{"formula": "Ca₂CuZn₆", "sg": "P3̄m1", "xc": "r²SCAN", "formation energy from the elements [eV per atom]": -0.2}
{"formula": "TiV₃C₄", "sg": "Pmm2", "xc": "GGA-PBEsol", "formation energy from the elements [eV per atom]": 0.1}
{"formula": "K2TiO3", "sg": "Imm2", "xc": "optB88-vdW", "formation energy from the elements [eV per atom]": -2.8, "experimental value": "K2TiO3 (Cmcm): formation enthalpy -1610 kJ/mol, or -2.781 eV/atom"}
{"formula": "InGaBAs3", "sg": "Imm2", "xc": "HSE", "remark": "doubtful: it includes the strain energy of another functional's geometry", "formation energy from the elements [eV per atom]": -0.1}
{"formula": "Ti₅Ga", "sg": "Cmmm", "xc": "GGA-PBEsol", "formation energy from the elements [eV per atom]": -0.2}
{"formula": "ScCo₂Zr", "sg": "Fm3̄m", "xc": "r²SCAN", "formation energy from the elements [eV per atom]": -0.4}
{"formula": "ordered AuGaSe₀.₅S₁.₅", "sg": "Cm", "xc": "GGA-PBEsol", "formation energy from the elements [eV per atom]": -0.4}
{"formula": "Ti₃Ta₃Al₂C₄", "sg": "P3m1", "xc": "AM05", "remark": "doubtful: it includes the strain energy of another functional's geometry", "formation energy from the elements [eV per atom]": -0.8}
{"formula": "MgAgAs", "sg": "P4/nmm", "xc": "GGA-PBEsol", "formation energy from the elements [eV per atom]": -0.3}
{"formula": "Cs₂NaTaTeSe₃", "sg": "Cm", "xc": "GGA-PBEsol", "formation energy from the elements [eV per atom]": -1.0}
{"formula": "K2NaAuO", "sg": "P4/mmm", "xc": "SOGGA11", "formation energy from the elements [eV per atom]": -0.4}
{"formula": "Hf₂Sn", "sg": "I4/mcm", "xc": "MACE-MPA-0 (machine-learned potential)", "formation energy from the elements [eV per atom]": -0.2}
{"formula": "SrSnSe₂", "sg": "Cm", "xc": "HSE", "formation energy from the elements [eV per atom]": -1.3}
{"formula": "AlB4As5", "sg": "R3m", "xc": "GGA-PBEsol", "formation energy from the elements [eV per atom]": 0.0}
{"formula": "MnAlPb", "sg": "I4mm", "xc": "LDA", "remark": "doubtful: it relaxed to a cell whose proportions differ from the given one's by over 8%", "formation energy from the elements [eV per atom]": 0.3}
{"formula": "SrMgPCl", "sg": "P3m1", "xc": "LDA", "formation energy from the elements [eV per atom]": -1.6}